Computed values

Q: What does ωB97X-D3(BJ) give for gaseous Fe(CO)3(NCMe)⁻ (doublet, rearranged, anion of: (acetonitrile)tricarbonyliron)?
A: The minimum internuclear distance r$_{min}$(Fe–C) is 1.788 Å and the interatomic distance d(Fe-N) is 2.035 Å.